- Sr4Sb4Bi3P in I4mm, #107: DFT (r2SCAN) (remark: doubtful: the cell and its end members may not have kept one structure) mixing energy relative to SrSbP and SrSbBi in the P4/nmm structure 25.75 meV per atom